Calculated properties

According to r²SCAN+rVV10, one vanadium atom on an unsupported 1T-phase PtS2 monolayer with one sulfur vacancy on the upper side (at the top of the penetration barrier) has a deformation energy of the sheet of 2.64 eV. According to r²SCAN+rVV10, one Mn atom on free-standing graphene with a four-atom hole (one C and its three neighbours) whose 6 rim atoms each carry one H (at the transition state for passing through) has a deformation energy of the sheet of 1.21 eV. According to r²SCAN+rVV10, one Re atom on suspended single-layer 1T-TiS2 with a closest-spaced pair of V_S, one per face (at the top of the penetration barrier) has a deformation energy of the sheet of 2.79 eV. According to r²SCAN+rVV10, one Re atom on free-standing monolayer 1T-ZrS2 with one S vacancy in the upper face (at the transition state for passing through) has a deformation energy of the sheet of 3.78 eV.